Computed values

PBEsol ΔSCF on r2SCAN+rVV10 geometries predicts that an O atom (in C2H3O2; bonded to C, and to 2 La of the surface; accepting an H bond from O) of the adsorbed product of the step OH* + AcOH → OAc* + H2O on hydroxylated hexagonal La2O3(0001), with 10.0 OH per nm² (coverage 0.83 per nm²) (remark: its lab check passed, but had no case like this; one of several forms of this termination; the surface is metastable, as it has a lower form; the substrate's O line converged slowly; the product may have lower forms; a little less sure, as it converged slowly) has a binding energy offset of the oxygen 1s photoemission peak from the substrate's own peak of 3.32 eV.
LAK ΔSCF on r2SCAN geometries predicts that an O atom (neighbours Ga at 1.84 Å (which has 5 O), In at 2.09 Å (4 O), In at 2.17 Å (5 O); 2.44 Å from the defect) at an O vacancy holding two H (charge 0; as two H on metals; the missing O was bonded to 2 In and 1 Ga; nearest metals Ga at 1.9 Å, In at 2.0 Å, In at 2.1 Å, In at 3.4 Å and In at 3.8 Å) in a-InGaO (In:Ga = 2:1) (remark: not checked against measurements; a learned potential made the glass; the structure isn't a minimum in HSE06; includes a lasting rearrangement of the glass) has a XPS chemical shift ΔE_b of the O 1s level relative to its mean in the defect-free film of -0.20 eV.
r2SCAN ΔSCF gives Ga on Al's site next to Mg on Al's site in alpha-Al2O3 [R-3c] (charge -1, atom: O with 2 Al at 1.80 to 1.88 Å, 1 Mg at 1.95 Å and 1 Ga at 2.00 Å, 1.9 Å from the defect) (remark: such values missed their lab check) a change in oxygen 1s binding energy from its perfect-crystal value of -1.00 eV, an initial-state component of the oxygen 1s XPS chemical shift, referenced to the defect-free host of -0.93 eV and a final-state contribution to the O 1s core-level shift relative to the perfect crystal of -0.07 eV.
HSE06 ΔSCF on HSE06+D3(BJ) geometries gives an O atom (bonded to 2 Hf at 1.96 to 1.98 Å with an angle of 136°; 3.1 Å from the defect's centre; 2.1 Å into the amorphous HfO2 from the interface) at an O dangling bond (backed by three Hf) (charge -1; 2.0 Å into the amorphous HfO2 from the interface) in a stack of amorphous HfO2 on monolayer MoS2 (remark: atoms' shifts narrowly missed their lab check; one small model of the interface) a ΔBE(O 1s) vs. the interior mean of defect-free amorphous HfO₂ of -1.14 eV.